compound & space group & method & bulk elastic modulus [GPa] \\
\hline
Ba3Al3N5 & P-1 & r2SCAN+rVV10 & 105 \\
magnesium tetraphosphide & P2₁/c, #14 & r2SCAN & 64 \\
ordered ScIn₀.₅Al₀.₅ & P4/mmm, #123 & r2SCAN & 77 \\
LuBi₃O₆ & R-3, #148 & r2SCAN & 60 \\
orthorhombic GdTiO₃ & - & r2SCAN+U & 188 \\
CoInSn & Pnma, #62 & r2SCAN & 77 \\
pentacalcium trialuminate & Cmc2₁, #36 & r2SCAN & 112 \\
Pt3Si & Pnma & r2SCAN & 221 \\
In2TeS2 & Cc & r2SCAN+rVV10 & 27 \\
Zr4Co4Si7 & I4/mmm & r2SCAN & 188 \\
Sc₃RhO₆ & R-3, #148 & r2SCAN & 194 \\
SrZn(CO₃)₂ & R-3, #148 & r2SCAN+rVV10 & 100 \\